Calculated properties

Within r2SCAN, a-B2Si2O7 on SiGe (remark: a learned potential made the glass; this method failed its lab check) is found to have a gate insulator density ρ_ins of 1.890 g/cm3 and a high-frequency dielectric constant of the insulator of 2.024.
a-La0.5Ta0.5O1.71N0.19 on InGaAs2 was studied in r2SCAN (remark: a learned potential made the glass; this method failed its lab check), where its gate insulator density ρ_ins equals 6.932 g/cm3 and its high-frequency dielectric constant of the insulator equals 4.232.
Within r2SCAN, a-Mg0.8Ti0.2O0.87N0.22 on GaN (remark: a learned potential made the glass) is found to have a gate insulator density ρ_ins of 3.144 g/cm3 and a high-frequency dielectric constant of the insulator of 3.673.
amorphous Y0.9Er0.1O1.5 on 4H-SiC was studied in r2SCAN (remark: a learned potential made the glass), where its gate insulator density ρ_ins equals 5.282 g/cm3 and its high-frequency dielectric constant of the insulator equals 3.746.
a-Si0.8La0.2O1.9 on 4H-SiC was studied in r2SCAN (remark: a learned potential made the glass), where its gate insulator density ρ_ins equals 3.149 g/cm3 and its high-frequency dielectric constant of the insulator equals 2.517.
amorphous Ga2Zr2O7 on 4H-SiC was studied in r2SCAN (remark: a learned potential made the glass), where its gate insulator density ρ_ins equals 4.960 g/cm3 and its high-frequency dielectric constant of the insulator equals 3.834.
Within r2SCAN, a-Ge0.7Hf0.3O1.71N0.19 on InP (remark: a learned potential made the glass; this method failed its lab check) is found to have a gate insulator density ρ_ins of 5.287 g/cm3 and a high-frequency dielectric constant of the insulator of 3.266.
Within r2SCAN, a-NdO0.91N0.39 on 3C-SiC (remark: a learned potential made the glass; this method failed its lab check) is found to have a gate insulator density ρ_ins of 6.301 g/cm3 and a high-frequency dielectric constant of the insulator of 5.046.
a-Lu0.7Y0.3O1.5 on GaN was studied in r2SCAN (remark: a learned potential made the glass), where its gate insulator density ρ_ins equals 8.020 g/cm3 and its high-frequency dielectric constant of the insulator equals 3.738.
Within r2SCAN, amorphous Mg0.7In0.3O1.15 on 4H-SiC (remark: a learned potential made the glass) is found to have a gate insulator density ρ_ins of 4.306 g/cm3 and a high-frequency dielectric constant of the insulator of 3.421.
Within r2SCAN, a-Hf0.7Sc0.3O1.85 on 4H-SiC (remark: a learned potential made the glass) is found to have a gate insulator density ρ_ins of 7.627 g/cm3 and a high-frequency dielectric constant of the insulator of 4.119.
Within r2SCAN, a-La0.7Hf0.3O1.41N0.16 on 4H-SiC (remark: a learned potential made the glass) is found to have a gate insulator density ρ_ins of 6.841 g/cm3 and a high-frequency dielectric constant of the insulator of 4.370.
amorphous Si2Sm2O7 on GaN was studied in r2SCAN (remark: a learned potential made the glass), where its gate insulator density ρ_ins equals 4.816 g/cm3 and its high-frequency dielectric constant of the insulator equals 2.990.
Within r2SCAN, a-Ge0.7Al0.3O1.85 on 4H-SiC (remark: a learned potential made the glass) is found to have a gate insulator density ρ_ins of 3.327 g/cm3 and a high-frequency dielectric constant of the insulator of 2.524.
amorphous Ta2Zr2O9 on GaN was studied in r2SCAN (remark: a learned potential made the glass), where its gate insulator density ρ_ins equals 6.254 g/cm3 and its high-frequency dielectric constant of the insulator equals 4.120.
Within r2SCAN, a-Zr0.6Tm0.4O1.54N0.17 on Si (remark: a learned potential made the glass; this method failed its lab check) is found to have a gate insulator density ρ_ins of 6.700 g/cm3 and a high-frequency dielectric constant of the insulator of 4.433.
a-Al0.5Si0.5O1.07N0.46 on 4H-SiC was studied in r2SCAN (remark: a learned potential made the glass), where its gate insulator density ρ_ins equals 2.552 g/cm3 and its high-frequency dielectric constant of the insulator equals 2.743.
a-Ta0.9Zr0.1O2.45 on 4H-SiC was studied in r2SCAN (remark: a learned potential made the glass), where its gate insulator density ρ_ins equals 6.536 g/cm3 and its high-frequency dielectric constant of the insulator equals 3.876.
Within r2SCAN, a-Sc0.6Zr0.4O1.7 on single-layer MoS2 (remark: a learned potential made the glass; this method failed its lab check) is found to have a gate insulator density ρ_ins of 4.376 g/cm3 and a high-frequency dielectric constant of the insulator of 4.329.
a-La0.8Al0.2O1.5 on InGaAs2 was studied in r2SCAN (remark: a learned potential made the glass; this method failed its lab check), where its gate insulator density ρ_ins equals 5.614 g/cm3 and its high-frequency dielectric constant of the insulator equals 3.909.
a-MgO on Ge was studied in r2SCAN (remark: a learned potential made the glass; this method failed its lab check), where its gate insulator density ρ_ins equals 2.906 g/cm3 and its high-frequency dielectric constant of the insulator equals 2.899.
a-Hf0.5Si0.5O1.22N0.52 on 4H-SiC was studied in r2SCAN (remark: a learned potential made the glass), where its gate insulator density ρ_ins equals 6.018 g/cm3 and its high-frequency dielectric constant of the insulator equals 3.731.
Within r2SCAN, a-Ta2O5 on single-layer MoTe2 (remark: a learned potential made the glass; this method failed its lab check) is found to have a gate insulator density ρ_ins of 6.855 g/cm3 and a high-frequency dielectric constant of the insulator of 3.909.
Within r2SCAN, a-La0.6Al0.4O1.09N0.27 on GaN (remark: a learned potential made the glass) is found to have a gate insulator density ρ_ins of 5.119 g/cm3 and a high-frequency dielectric constant of the insulator of 4.073.